Crystal	Case	Theory	Remark	Highest harmonic wavenumber of the defect's atoms, with the host held [cm-1]	Bader charge of that N [e]
N_O in amorphous Ga-Zn oxide (Ga:Zn = 1:5)	charge -1, as a nitride ion, with N bonded to Ga at 1.79 Å, Ga at 1.82 Å, Zn at 1.90 Å	DFT-r2SCAN	a learned potential made the glass	831	-1.61